First-principles data

Within r2SCAN+rVV10, a neutral C-on-Co antisite in CoC2N2S2 (C2/m) (28-atom cell, from the pure elements) (remark: doubtful) is found to have a defect formation enthalpy ΔH_f of 5.19 eV. A neutral Zn-on-Li antisite in LiZn3 (P63/mmc) (24-atom cell, Zn-rich) was studied in r2SCAN meta-GGA, where its defect formation enthalpy ΔH_f equals -0.13 eV. A neutral missing Te atom (v(Te)) in Ge1 Li2 O6 Te1 (R3, no. 146) (40-atom cell, from the pure elements) was studied in GGA-PBE (remark: doubtful), where its defect formation enthalpy ΔH_f equals 11.29 eV. A neutral missing Se atom (v(Se)) (site 2 of 5) in ordered Mg0.2Cd0.2Zn0.6Se (Imm2, no. 44) (30-atom cell, from the pure elements) was studied in SevenNet-l3i5 (machine-learned potential), where its defect formation enthalpy ΔH_f equals 3.58 eV. A neutral S vacancy in WMoSTe3 (P3m1) (under +2.4% of biaxial strain in the (0001) plane (on the ordered crystal's own axes), 24-atom cell, from the pure elements) was studied in SevenNet-0 (machine-learned potential) (remark: doubtful: it includes the strain energy of another functional's geometry), where its defect formation enthalpy ΔH_f equals 2.88 eV. Neutral interstitial In (In(i)) in In2 Mg1 Se4 (R-3m, no. 166) (28-atom cell, from the pure elements) was studied in PET-OMat-S (machine-learned potential) (remark: doubtful: it includes the strain energy of another functional's geometry), where its defect formation enthalpy ΔH_f equals 1.41 eV. A neutral missing Al atom (v(Al)) in Al1 Fe1 La2 O6 (R-3, no. 148) (40-atom cell, from the pure elements) was studied in GGA-PBEsol, where its defect formation enthalpy ΔH_f equals 6.27 eV. Within PET-OMAD-S (machine-learned potential), a neutral missing N atom (v(N)) (next to 6 Ti) in N3 Ti2 Zr1 (P-3m1, no. 164) (24-atom cell, from the pure elements) is found to have a defect formation enthalpy ΔH_f of 2.82 eV. Within GGA-PBE, a neutral missing Cs atom (v(Cs)) in Cs1 F3 Hg1 (P4/mmm, no. 123) (under -1.2% of biaxial strain in the (001) plane, 30-atom cell, from the pure elements) (remark: doubtful: it includes the strain energy of another functional's geometry) is found to have a defect formation enthalpy ΔH_f of 4.65 eV. A neutral missing P atom (v(P)) in Ba1 P2 Zn2 (I4/mmm, no. 139) (25-atom cell, from the pure elements) was studied in GGA-PBEsol, where its defect formation enthalpy ΔH_f equals 1.87 eV. Within GGA-PBEsol, a neutral missing O atom (v(O)) (4-fold site) in O8 Ti3 Zn2 (R-3m, no. 166) (26-atom cell, from the pure elements) is found to have a defect formation enthalpy ΔH_f of 5.60 eV. Within GGA-PBE, neutral interstitial C (C(i)) in C1 Ge3 (P2/m, no. 10) (32-atom cell, Ge-rich) is found to have a defect formation enthalpy ΔH_f of -1.09 eV. A neutral Co vacancy (site 3 of 3) in Fe6Co5Ni (Pmmm) (24-atom cell, from the pure elements) was studied in GGA-PBE, where its defect formation enthalpy ΔH_f equals 1.56 eV. Within GGA-PBE, a neutral missing H atom (v(H)) in fluorite-type NbH2 (Fm-3m, no. 225) (24-atom cell, Nb-rich) is found to have a defect formation enthalpy ΔH_f of 0.00 eV. Within MACE-MPA-0 (machine-learned potential), a neutral missing Ta atom (v(Ta)) in M'-type YTaO4 (24-atom cell, from the pure elements) is found to have a defect formation enthalpy ΔH_f of 17.19 eV. A neutral missing Al atom (v(Al)) (next to 2 As and 2 P) in ordered Ga0.25Al0.75P0.75As0.25 (Cm, no. 8) (under -1% of biaxial strain in the (001) plane (on the ordered crystal's own axes), 32-atom cell, from the pure elements) was studied in PW91 (remark: doubtful: it includes the strain energy of another functional's geometry), where its defect formation enthalpy ΔH_f equals 4.06 eV.